Computed values

compound; space group; method; net spin moment [μB/atom]
Yb3O4Br; Cmcm; r²SCAN; 0.38